DFT (r2SCAN) run on Ga-Zn-O in the amorphous phase (Ga:Zn at. ratio 5:1), O atom (bonded to 3 Ga; 3.23 Å from the defect) at an O vacancy (charge +2; the missing O was bonded to 2 Ga and 1 Zn; nearest metals Ga at 1.8 Å, Zn at 2.4 Å, Ga at 2.5 Å, Ga at 3.2 Å and Ga at 3.5 Å) (remark: not checked against measurements; a learned potential made the glass; without the cell's charged background, about 0.2 eV higher per unit of positive charge; with the core hole its sign may differ) finished: O 1s binding energy shift in the initial-state approximation, relative to the O mean in the pristine film = -0.14 eV, defect-induced initial-state shift in the O 1s binding energy of the same atom = 0.20 eV
DFT (r2SCAN) run on Si dangling bond (backed by three C) with added OH near the interface of Al2O3 on 4H-SiC(0001), depth 0.9 Å in the 4H-SiC, Al2O3 on Si-face (0001), interface 1 (remark: one site in one model; the site was built around H, so may be tight; a lower structure may be missing; the passivant also bonds to other atoms; its depth differs with its charge; not checked against measurements) finished: Eb (positive if bound) relative to an isolated OH radical at fixed charge 0 = 5.09 eV, binding energy (positive if bound) relative to a free OH radical (Fermi level at the VBM of 4H-SiC) = 3.94 eV, binding energy (positive if bound) relative to a free OH radical (Fermi level at mid-gap of 4H-SiC) = 5.09 eV, binding energy (positive if bound) relative to a free OH radical (Fermi level at the CBM of 4H-SiC) = 4.61 eV
DFT (r2SCAN) run on polar Pca2₁ Hf0.5Zr0.5O2 containing Lu on 6.25% of cation sites together with compensating O-site vacancies on 1.56% of O sites, ε = -2% (biaxial), (001) film, Hf15Zr15Lu2O63 SQS supercell, uniform P reversal, oxygen moving across the cation planes via a Pbcm structure (remark: the same calculation in r2SCAN+rVV10 missed its lab check; real films switch at far lower fields) finished: intrinsic Ec from the steepest slope of the path (forward) = 20.0 MV/cm, intrinsic coercive field for backward switching, from the steepest slope of the energy path = 18.9 MV/cm
hybrid DFT (HSE06) run on a regular Si-Si bond with added 2 F near the interface of SiO2 on relaxed Si0.25Ge0.75(001), 0.7 Å into the Si0.25Ge0.75 from interface 2 (remark: one site in one model; one charge is only metastable; this method missed its lab check) finished: defect transition level (+2/0) above EV of Si0.25Ge0.75 = -0.79 eV